First-principles data

Crystal	Space group	System	Functional	Remark	Result
Sn2AsBr	No. 31	+1% biaxial strain parallel to (010)	DFT (LDA)	doubtful	CBM effective mass 0.20 mₑ
Hg4CdS5	No. 160	-	SevenNet-0 (machine-learned potential)	without LO-TO splitting	highest optical phonon frequency at Γ 266 cm^-1